DFT results

Formula, Case, Theory, Remark, Result
"Cl(0.5 ML, fourfold hollow)/Cu(100) in a c(2×2) structure", "MoO2Cl2 adsorbed, A = 1.01 nm² per cell", r2SCAN+rVV10, -, change in the cell's dipole moment on adsorption (positive if its positive end points outward) -0.11 e Å; change in work function upon adsorption 0.20 eV; shift in the adsorption energy due to zero-point vibrations 0.01 eV; harmonic adsorption entropy at 250 °C and 1 bar -160 J/(mol K)
"native oxide of Co metal (wurtzite CoO(0001) model, 5.7 bridging OH groups per nm²)", "MoO2Br2 adsorbed, A = 1.40 nm² per cell", r2SCAN+rVV10, includes a rearrangement of the surface, change in the cell's dipole moment on adsorption (positive if its positive end points outward) -0.24 e Å; shift in the adsorption energy due to zero-point vibrations 0.03 eV
"amorphous MoO3 with 4.1 OH per nm² (a model of molybdenum's native oxide), carrying the product of O-H* + MoO2(acac)2 → O-MoO2(acac)* + Hacac", "H2 adsorbed, 1.46 nm² cell", r2SCAN+rVV10, one patch of a glass that a learned potential made; the precursor's own reaction is doubtful, change in the cell's dipole moment on adsorption (positive if its positive end points outward) 0.00 e Å; shift in the adsorption energy due to zero-point vibrations 0.04 eV; harmonic adsorption entropy at 250 °C and 1 bar -63 J/(mol K)
F-terminated TiN(111) (a full F monolayer on the sites of the next N layer), "tetrakis(dimethylamido)hafnium adsorbed, A = 0.93 nm² per cell", r2SCAN+rVV10, -, change in the cell's dipole moment on adsorption (positive if its positive end points outward) 0.05 e Å; change in work function upon adsorption -0.10 eV; shift in the adsorption energy due to zero-point vibrations 0.04 eV; harmonic adsorption entropy at 250 °C and 1 bar -229 J/(mol K)
"chlorinated m-HfO2(-111) (2.3 terminal Cl/nm², 6.9 bridging Cl/nm²)", "tetrakis(ethylmethylamido)hafnium adsorbed, A = 1.31 nm² per cell", r2SCAN+rVV10, includes the strain of a crowded layer, change in the cell's dipole moment on adsorption (positive if its positive end points outward) 0.11 e Å; shift in the adsorption energy due to zero-point vibrations 0.02 eV; harmonic adsorption entropy at 250 °C and 1 bar -217 J/(mol K)
uncovered cubic TaN(100) in a distorted form, "(dimethylamino)trimethylsilane adsorbed, A = 1.54 nm² per cell", r2SCAN+rVV10, a structure isn't fully relaxed; the ideal slab's distortion is peculiar to this cell, change in the cell's dipole moment on adsorption (positive if its positive end points outward) 0.71 e Å; change in work function upon adsorption -0.86 eV; shift in the adsorption energy due to zero-point vibrations 0.07 eV; harmonic adsorption entropy at 250 °C and 1 bar -226 J/(mol K)
"Si(100)-(2×1), with one NH2 and one H on each dimer, and every NH2 on the same side of the row", "tricarbonyl(2,3-dimethylbutadiene)ruthenium adsorbed, 1.18 nm² cell", r2SCAN+rVV10, -, change in the cell's dipole moment on adsorption (positive if its positive end points outward) 0.08 e Å; shift in the adsorption energy due to zero-point vibrations 0.01 eV; harmonic adsorption entropy at 250 °C and 1 bar -190 J/(mol K)
"disordered RuO2 layer on Ru(0001), with 3.8 OH per nm² (a model of ruthenium's native oxide)", "H2 adsorbed on a full inhibitor layer of acetic acid (bound by AcOH + OH* → C2H3O2* + H2O; 3.8 per nm²), 1.57 nm² cell", r2SCAN+rVV10, one patch of a glass that a learned potential made, change in the cell's dipole moment on adsorption (positive if its positive end points outward) 0.03 e Å; change in work function upon adsorption -0.03 eV; shift in the adsorption energy due to zero-point vibrations 0.15 eV; harmonic adsorption entropy at 250 °C and 1 bar -119 J/(mol K)
bare β-Mo2N(001), "HfCl4 adsorbed, A = 1.44 nm² per cell", r2SCAN+rVV10, r2SCAN+rVV10's magnetism here may be an artefact; the slab has a lower form, change in the cell's dipole moment on adsorption (positive if its positive end points outward) -0.20 e Å; change in work function upon adsorption 0.25 eV; shift in the adsorption energy due to zero-point vibrations 0.03 eV; harmonic adsorption entropy at 250 °C and 1 bar -202 J/(mol K)
"amorphous Al2O3 with 7.2 OH per nm², carrying the product of O-H* + RuCpEt(CO)2 → O-RuEt(CO)2* + CpH", "H2 adsorbed, A = 1.11 nm² per cell", r2SCAN+rVV10, one patch of a glass that a learned potential made; the precursor's own reaction is doubtful; the slab has a lower form, change in the cell's dipole moment on adsorption (positive if its positive end points outward) -0.04 e Å; shift in the adsorption energy due to zero-point vibrations 0.05 eV; harmonic adsorption entropy at 250 °C and 1 bar -66 J/(mol K)
OH-terminated wurtzite ZnO(0001) with a bridging hydroxyl density of 5.6 nm⁻², "Mo(CO)6 adsorbed, A = 1.08 nm² per cell", r2SCAN+rVV10, the polar slab has an unscreened field, change in the cell's dipole moment on adsorption (positive if its positive end points outward) -0.14 e Å; shift in the adsorption energy due to zero-point vibrations 0.01 eV; harmonic adsorption entropy at 250 °C and 1 bar -171 J/(mol K)
"Ru (0001), bare", "H2O adsorbed on a full inhibitor layer of 1,3-dimethylimidazol-2-ylidene (bound by IMe → C5H7N2* + ½ H2; 3.8 per nm²), A = 1.57 nm² per cell", r2SCAN+rVV10, -, change in the cell's dipole moment on adsorption (positive if its positive end points outward) -0.27 e Å; change in work function upon adsorption 0.31 eV; shift in the adsorption energy due to zero-point vibrations 0.07 eV; harmonic adsorption entropy at 250 °C and 1 bar -127 J/(mol K)
"W (110), bare", "H2O adsorbed on a full inhibitor layer of butyl(dimethylamino)dimethylsilane (bound by SiMe2(nBu)(NMe2) → SiC8H20N* + ½ H2; 2.0 per nm²), A = 1.48 nm² per cell", r2SCAN+rVV10, -, change in the cell's dipole moment on adsorption (positive if its positive end points outward) -0.10 e Å; change in work function upon adsorption 0.13 eV; shift in the adsorption energy due to zero-point vibrations 0.07 eV; harmonic adsorption entropy at 250 °C and 1 bar -129 J/(mol K)
"hydroxylated rutile SnO2(110), with 4.7 terminal OH and 4.7 bridging OH per nm²", "HfCl4 adsorbed, 1.29 nm² cell", r2SCAN+rVV10, sensitive to the slab's thickness, change in the cell's dipole moment on adsorption (positive if its positive end points outward) -0.92 e Å; shift in the adsorption energy due to zero-point vibrations -0.03 eV; harmonic adsorption entropy at 250 °C and 1 bar -170 J/(mol K)
bare Ir(111), "(cyclopentadienyl)tris(dimethylamido)hafnium adsorbed, 1.02 nm² cell", r2SCAN+rVV10, crowded by its periodic images; the adsorbed molecule has a nearly broken bond, change in the cell's dipole moment on adsorption (positive if its positive end points outward) 1.14 e Å; change in work function upon adsorption -2.04 eV; shift in the adsorption energy due to zero-point vibrations 0.04 eV; harmonic adsorption entropy at 250 °C and 1 bar -282 J/(mol K)
(101) surface of α-cristobalite SiO2 with 4.9 single Si-OH groups per nm², "tricarbonyl(trimethylenemethane)ruthenium adsorbed, A = 1.63 nm² per cell", r2SCAN+rVV10, -, change in the cell's dipole moment on adsorption (positive if its positive end points outward) 0.29 e Å; shift in the adsorption energy due to zero-point vibrations 0.02 eV; harmonic adsorption entropy at 250 °C and 1 bar -167 J/(mol K)